* O vacancy with 2 N in place of 2 O beside it near the interface of amorphous Al₂O₃ on amorphous In₃GaZn₂O₈, distance from interface 1 into the amorphous In₃GaZn₂O₈: 0.4 Å: HISS (remark: one site in one model; the glass itself may hold the carrier; involves a charge at which two N have bonded as N2 or its anion; includes a wider rearrangement of the stack; an unsure charge correction; the same calculation in HSE06 missed its lab check) defect level (+5/+1) above EV of a-In₃GaZn₂O₈ 2.32 eV
* interstitial oxygen near the interface between amorphous HfO₂ and the underlying amorphous In₃GaZn₂O₈, 4.3 Å deep in a-In₃GaZn₂O₈ from interface 2, coordination 2 In + 2 Zn (q = +2), 3 In + 1 Zn (q = -2): HISS (remark: one site in one model; a metastable level in HSE06; the glass itself may hold the carrier; includes a wider rearrangement of the stack; not converged with the cell's size; the same calculation in HSE06 missed its lab check) defect level (0/-1) above EV of a-In₃GaZn₂O₈ 2.29 eV